tetragonal InAl2P3 (I-4m2, No. 119) by DFT-PBEsol (remark: without LO-TO splitting) -> top zone-centre optical mode 428 1/cm
tetragonal TiAu2 (I4/mmm, No. 139), -1.2% biaxial strain parallel to (100) by DFT (LDA) -> electronic DOS in a window of about ±0.2 eV centered on the Fermi energy 0.720 states/eV per atom, ⟨vF⟩ 1.730 10⁵ m/s, spin polarization around the Fermi energy 15.12 %, max. atomic spin moment ms 0.178 Bohr magnetons
tetragonal Zr4Ta4HgAu3 (I4mm, No. 107) by DFT-PBEsol -> stiffness matrix element C33 221.6 GPa, stiffness matrix element C44 68.73 GPa, ν_VRH 0.336, vL (polycrystal) 4.131 km s⁻¹, isotropic aggregate VS 2.051 km s⁻¹, Debye temperature from elastic wave velocities 257.3 K
Zr4GeC2S (P-6m2) by DFT-r2SCAN -> mean atomic volume 16 Å^3/atom
cubic RuAu3 (Pm-3m, No. 221) by PET-OMat-S (machine-learned potential) -> VRH shear modulus G 23.63 GPa, VRH-averaged elastic modulus E 67.18 GPa, stiffness matrix element C11 156.0 GPa, stiffness matrix element C12 135.6 GPa, stiffness matrix element C44 41.09 GPa, ν_VRH 0.421
cubic Co7Cu (Fm-3m, No. 225) by PET-OMat-S (machine-learned potential) -> mean atomic volume 11 Å^3/atom
monoclinic ordered MgSiP1.5As0.5 (C2, No. 5) by MS1 -> conduction-band effective mass 0.36 m₀
YAu2Si2 (I4/mmm), on the lattice of YCu2Si2 by DFT-r2SCAN -> electronic DOS in a window of about ±0.2 eV centered on the Fermi energy 0.175 states/eV per atom